Computed values

According to r²SCAN+rVV10 shifted to the HSE06 gap, NaMn(SCN)3·3H2O [P-3] has a no(589 nm) of 1.93 and a RI at 589 nm (along c) of 1.72.
According to r²SCAN+U shifted to the HSE06 gap, NiV₅P₆O₂₄ [P1, No. 1] has a principal index of refraction at λ = 589 nm with vibration direction 29° from c of 1.71, a refractive index at 589 nm in a direction 55° from the a axis of 2.05 and a n(589 nm) at 51° from the b axis of 2.10.
According to r²SCAN shifted to the HSE06 gap, YAgW2O8 [P1] has a n(589 nm) at 17° from the b axis of 2.12, a refractive index at 589 nm in a direction 15° from the a axis of 2.21 and a principal index of refraction at λ = 589 nm with vibration direction 48° from c of 2.33.
According to r²SCAN+U+rVV10 shifted to the HSE06 gap, W₂O₂Te₃Se₄Cl₈ [Cc, No. 9] has a refractive index at 589 nm in a direction 23° from the a axis of 2.86, a nb(589 nm) of 2.90 and a principal index of refraction at λ = 589 nm with vibration direction 12° from c of 3.19.